According to r2SCAN, CaPdF5 (C2/c) has a formation energy per atom of -2.64 eV per atom. According to r²SCAN+U, KFe(SO4)2·H2O (P2_1/m) has a hole effective mass along the b axis of 14 m₀ and a [101] hole mass of 20 m₀. At the r2SCAN level, Sc4Mg3Zr (P4/mmm) shows a bandwidth of hyperbolic dispersion of 0.00 eV and an interband ε2 averaged over 800–2500 nm of 37. At the r2SCAN level, Ba2BiOsO6 (R-3) shows a separation of the two highest valence bands in the VBM spin channel of 0.28 eV. At the r2SCAN level, AgAuZn14 (Amm2) shows a shortest Zn–Zn distance of 2.64 Å, a minimum Au–Zn interatomic distance of 2.71 Å and a minimum Ag–Zn interatomic distance of 2.75 Å. According to r²SCAN shifted to the HSE06 gap, BaPbCu2F8 (I422) has a lowest photon energy with direct absorption coefficient α_dir ≥ 1 μm⁻¹ of 4.86 eV, a theoretical E_onset − Eg of 0.05 eV, a lowest photon energy with direct absorption coefficient α_dir ≥ 10 μm⁻¹ of 4.88 eV, a direct-transition absorption coefficient α(589 nm) of 0.00 per μm and an ideal solar cell efficiency η (thickness L = 0.5 μm, direct absorption) of 0.0 %. According to r2SCAN, Mg2AlVO6 (R3) has a formation energy relative to the convex hull of 113 meV atom⁻¹, a cohesive energy of the solid of 5.74 eV per atom and a calculated density of 3.91 g/cc. According to r2SCAN, Zr4CN (Imma) has an average Bader volume of Zr of 18.3 Å^3, an average Bader volume of C of 15.1 Å^3 and an average Bader volume of N of 12.7 Å^3. At the r2SCAN level, Ti5VC6 (C2/m) shows an imaginary part of the dielectric constant due to interband transitions at 0.5 eV of 18, an imaginary part of the dielectric constant due to interband transitions at 0.75 eV of 11, an imaginary part of the dielectric constant due to interband transitions at 1 eV of 11, an imaginary part of the dielectric constant due to interband transitions at 1.25 eV of 13, an imaginary part of the dielectric constant due to interband transitions at 1.5 eV of 17 and an imaginary part of the dielectric constant due to interband transitions at 2 eV of 19. At the r²SCAN+rVV10 level, C2H6AlF4N5 (Fdd2) shows a CBM effective mass of 9.10 m₀. According to r2SCAN, La2AgMnSe5 (Cmcm) (remark: metallic, and in good metals electrons carry most of the heat) has a B/G of 2.81, a longitudinal sound velocity of 3.93 km s⁻¹, a transverse elastic wave velocity vt of 1.93 km s⁻¹, an average acoustic velocity of 2.16 km s⁻¹, a θD of 223 K and a lower limit of lattice thermal conductivity of 0.52 W m-1 K-1. At the r2SCAN level, Ti4TaMn (C2/m) shows a minimum Ti–Mn interatomic distance of 2.40 Å and a minimum Ta–Mn interatomic distance of 2.72 Å. At the r²SCAN+rVV10 shifted to the HSE06 gap level, K2PaSb2Se6 (C2/m) shows a theoretical E_onset − Eg of 0.14 eV, a lowest photon energy with direct absorption coefficient α_dir ≥ 10 μm⁻¹ of 3.54 eV, a direct-transition absorption coefficient α(589 nm) of 0.00 per μm and an ideal solar cell efficiency η (thickness L = 0.5 μm, direct absorption) of 10.0 %. According to r2SCAN, Cs2GaH5 (I4mm) has a me* (DOS) of 1.1 m₀, an effective conduction band density of states (300 K) of 2.7e+19 cm^-3, an energy distance from the lowest conduction band to the next of 1.03 eV, a valence-band hole effective mass of 1.7 m₀, a hole density-of-states effective mass of 1.5 m₀ and an effective valence band density of states (300 K) of 4.8e+19 cm^-3. At the r²SCAN + spin-orbit coupling level, Zr(H2PO4)(PO4)·2H2O (P2_1) shows a valence-band spin splitting Δv of 0.00 meV, a spin-orbit-induced spin splitting in the conduction band of 0.00 meV and a coefficient α of the linear-in-k spin splitting in the conduction band of 0.08 eV Å. At the r²SCAN + spin-orbit coupling level, Sr2AgF8 (Immm) shows a magneto-crystalline anisotropy energy density K_MCA of 0.022 MJ/m³ and a MCA energy of 0.0097 meV per magnetic atom.